First-principles data

freestanding ZrO2 membrane with (001) faces and 4 cation layers, derived from the monoclinic P21/c polymorph, 2 H2O adsorbed on each surface per 27 Å² cell by r2SCAN on r2SCAN+rVV10 geometries (remark: the same calculation in r2SCAN+rVV10 missed its lab check) -> surface formation energy (mean of both faces, relative to the crystal and free H2O at 0 K) -0.1 J m⁻², binding energy per adsorbed H2O relative to the pristine film (negative for favorable binding) -1.380 eV
cobalt silicide (CoSi2), (112) surface plane, CaF2 type, unreconstructed, vicinal of (111), intact Si-Co-Si terrace layer, 3rd lowest-energy edge (PBEsol, midpoint μ), min. CN = 4 at Co, ΔN_Si = −1 per period vs. bulk + terraces by r2SCAN+rVV10 on rescaled PBEsol geometries (remark: not checked against measurements) -> surface formation energy (chemical potentials midway between the pure elements' limits) 2.6 J m⁻²
molybdenum silicide (Mo5Si3) (space group I4/mcm, no. 140), (100) surface plane, outer planes as cut: Mo2/Si2/Mo2/Mo2 at depths of 0.0/0.9/1.4/1.9 Å, axes: 9.7 × 9.7 × 4.9 Å by RPBE//rev-vdW-DF2 (remark: not checked against measurements) -> surface formation energy (at mid-range chemical potentials) 2.7 J m⁻²
a free-standing (010) film of 6 cation layers cut from polar orthorhombic (Pca21) Hf0.5Zr0.5O2, polar axis c, Hf and Zr in alternate planes, with 1 × (O added as a peroxide) on each face per 27 Å² cell by HSE06 on r2SCAN+rVV10 geometries (remark: not checked against measurements) -> surface formation energy (mean of both faces, relative to the crystal and free O2 at 0 K) 2.0 J m⁻², energy above the monoclinic bulk (space group P21/c), with O2 referenced to the free molecule at 0 K 611.8 meV per cation, energy of the parent bulk crystal relative to the bulk monoclinic (P21/c) phase 66.5 meV per cation, oxygen adsorption energy E_ads per adatom in the peroxo configuration, with respect to the clean film and O2 (exothermic if negative) 0.240 eV, absolute vacuum-level difference between the two surfaces 0.11 eV, Δ(E_vac − E_VBM) relative to the bare film (bulk VBM, mean of the two faces) 0.01 eV
freestanding HfO2 membrane with (-111) faces and 5 cation layers, derived from the monoclinic P21/c polymorph, under -1.5% biaxial strain, clean surfaces by PBEsol on r2SCAN+rVV10 geometries (remark: not checked against measurements) -> surface formation energy (mean of both faces, relative to the equally strained crystal) 1.1 J m⁻², E − E_bulk(monoclinic P21/c, unstrained) 317.9 meV per cation, energy of the corresponding bulk at the same strain with respect to unstrained monoclinic (P21/c) bulk 22.5 meV per cation, absolute vacuum-level difference between the two surfaces 0.00 eV
isolated slab of 10 cation layers cut parallel to the (010) plane of β-Ga2O3 (space group C2/m), Miller indices referred to a 12.2 × 3.0 × 5.8 Å cell, 7 H2O adsorbed per 69 Å² surface cell on each side by LDA on r2SCAN+rVV10 geometries (remark: the same calculation in r2SCAN+rVV10 missed its lab check) -> surface formation energy (mean of both faces, relative to the crystal and free H2O at 0 K) -1.0 J m⁻², binding energy per adsorbed H2O relative to the pristine film (negative for favorable binding) -1.614 eV
iridium silicide (IrSi) (space group Pnma, no. 62), (111) surface plane, outer planes as cut: Ir/Ir/Si/Ir at depths of 0.0/0.2/1.1/1.3 Å, axes: 5.6 × 3.3 × 6.3 Å by r2SCAN+rVV10//rev-vdW-DF2 (remark: not checked against measurements) -> surface formation energy (at mid-range chemical potentials) 2.6 J m⁻²